BaAg3In4 (space group #123) by r²SCAN -> average Bader volume of Ba 28.5 Å3, average Bader volume of Ag 25.2 Å3, average Bader volume of In 25.5 Å3
Cs2NaLi3Sb2 (space group #6) by r2SCAN+rVV10 -> average Bader volume of Cs 46.0 Å3, average Bader volume of Na 11.4 Å3, average Bader volume of Li 4.6 Å3, average Bader volume of Sb 73.0 Å3
La3NpO4Cl4 (space group P4mm) by r2SCAN+U -> average Bader volume of La 19.0 Å3, average Bader volume of Np 19.4 Å3, average Bader volume of O 12.7 Å3, average Bader volume of Cl 26.5 Å3
BaSrZn4 (space group #71) by r²SCAN -> average Bader volume of Ba 29.1 Å3, average Bader volume of Sr 21.6 Å3, average Bader volume of Zn 27.3 Å3
Rb2Mg2TeO6 (space group #12) by r²SCAN -> average Bader volume of Rb 22.8 Å3, average Bader volume of Mg 4.8 Å3, average Bader volume of Te 8.7 Å3, average Bader volume of O 15.8 Å3
CsRb2BiI6 (space group #146) by r2SCAN+rVV10 -> average Bader volume of Cs 40.3 Å3, average Bader volume of Rb 30.6 Å3, average Bader volume of Bi 24.6 Å3, average Bader volume of I 57.7 Å3
double perovskite BaLaMn2O6 by r2SCAN+U -> average Bader volume of Ba 20.2 Å3, average Bader volume of La 17.0 Å3, average Bader volume of Mn 7.0 Å3, average Bader volume of O 11.4 Å3
C14H10Cl2N2 (space group P21/c) by r2SCAN+rVV10 -> average Bader volume of C 10.2 Å3, average Bader volume of H 6.3 Å3, average Bader volume of N 15.0 Å3, average Bader volume of Cl 30.2 Å3
Er5Ir4Si10 (space group #127) by r²SCAN -> average Bader volume of Er 14.9 Å3, average Bader volume of Ir 23.8 Å3, average Bader volume of Si 16.2 Å3
LiCaCeCl6 (space group #163) by r2SCAN+U -> average Bader volume of Li 3.8 Å3, average Bader volume of Ca 13.6 Å3, average Bader volume of Ce 20.1 Å3, average Bader volume of Cl 33.6 Å3
Y7Pt2Bi2 (space group #44) by r²SCAN -> average Bader volume of Y 19.5 Å3, average Bader volume of Pt 42.5 Å3, average Bader volume of Bi 44.3 Å3
Ba4CoTa10O30 (space group #44) by r2SCAN+U -> average Bader volume of Ba 22.7 Å3, average Bader volume of Co 10.2 Å3, average Bader volume of Ta 9.0 Å3, average Bader volume of O 13.7 Å3
PbTa2V2O11 (space group #166) by r²SCAN -> average Bader volume of Pb 21.2 Å3, average Bader volume of Ta 9.1 Å3, average Bader volume of V 7.7 Å3, average Bader volume of O 16.3 Å3
Pd2Au3Bi4 (space group #12) by r²SCAN -> average Bader volume of Pd 17.7 Å3, average Bader volume of Au 22.3 Å3, average Bader volume of Bi 26.6 Å3
SrCa3Au (space group #11) by r²SCAN -> average Bader volume of Sr 33.0 Å3, average Bader volume of Ca 31.8 Å3, average Bader volume of Au 65.9 Å3
La6SiSb2Se3 (space group C2/m) by r2SCAN+rVV10 -> average Bader volume of La 24.0 Å3, average Bader volume of Si 37.2 Å3, average Bader volume of Sb 42.1 Å3, average Bader volume of Se 35.0 Å3
6H-perovskite Ba3NdRu2O9 (space group #194) by r²SCAN -> average Bader volume of Ba 23.5 Å3, average Bader volume of Nd 15.7 Å3, average Bader volume of Ru 9.9 Å3, average Bader volume of O 13.6 Å3
Zr5Co4Ru (space group #123) by r²SCAN -> average Bader volume of Zr 14.2 Å3, average Bader volume of Co 18.6 Å3, average Bader volume of Ru 21.8 Å3
Yb3Ag2Al7 (space group #166) by r²SCAN -> average Bader volume of Yb 17.2 Å3, average Bader volume of Ag 24.7 Å3, average Bader volume of Al 18.8 Å3
C3H9B3Cl9N3Si3 (space group #161) by r2SCAN+rVV10 -> average Bader volume of Si 4.5 Å3, average Bader volume of B 2.4 Å3, average Bader volume of C 15.0 Å3, average Bader volume of N 18.6 Å3, average Bader volume of H 5.8 Å3, average Bader volume of Cl 33.4 Å3
HfZrRh6 (space group #123) by r²SCAN -> average Bader volume of Hf 11.7 Å3, average Bader volume of Zr 11.7 Å3, average Bader volume of Rh 16.2 Å3
Sr2CuS3 (space group Immm) by r²SCAN -> average Bader volume of Sr 18.7 Å3, average Bader volume of Cu 15.5 Å3, average Bader volume of S 29.6 Å3
AgAuZn14 (space group #38) by r²SCAN -> average Bader volume of Ag 16.9 Å3, average Bader volume of Au 20.2 Å3, average Bader volume of Zn 14.0 Å3
LiCuFeO4 (space group #74) by r2SCAN+U -> average Bader volume of Li 3.2 Å3, average Bader volume of Cu 8.8 Å3, average Bader volume of Fe 6.9 Å3, average Bader volume of O 13.3 Å3
KGeBr3 (space group P21/m) by r2SCAN+rVV10 -> average Bader volume of K 22.1 Å3, average Bader volume of Ge 21.9 Å3, average Bader volume of Br 38.7 Å3
Sc2CoPt3Si4 (space group #115) by r²SCAN -> average Bader volume of Sc 11.1 Å3, average Bader volume of Co 13.0 Å3, average Bader volume of Pt 24.9 Å3, average Bader volume of Si 11.5 Å3
Y2CoRhAl4 (space group #38) by r²SCAN -> average Bader volume of Y 16.0 Å3, average Bader volume of Co 28.0 Å3, average Bader volume of Rh 32.6 Å3, average Bader volume of Al 13.4 Å3
LaAlTe3 (space group #12) by r2SCAN+rVV10 -> average Bader volume of La 24.2 Å3, average Bader volume of Al 8.5 Å3, average Bader volume of Te 43.7 Å3
Na2PH (space group Cmcm) by r²SCAN -> average Bader volume of Na 10.6 Å3, average Bader volume of P 47.4 Å3, average Bader volume of H 11.6 Å3
Sr2LaCu4O8 (space group Cmmm) by r²SCAN -> average Bader volume of Sr 16.9 Å3, average Bader volume of La 16.9 Å3, average Bader volume of Cu 11.2 Å3, average Bader volume of O 12.8 Å3
Rb2AgSc3F12 (space group #166) by r²SCAN -> average Bader volume of Rb 30.5 Å3, average Bader volume of Ag 20.1 Å3, average Bader volume of Sc 8.0 Å3, average Bader volume of F 16.7 Å3
C14H11NO3S (space group #2) by r2SCAN+rVV10 -> average Bader volume of C 9.6 Å3, average Bader volume of H 5.7 Å3, average Bader volume of O 17.1 Å3, average Bader volume of N 14.3 Å3, average Bader volume of S 26.9 Å3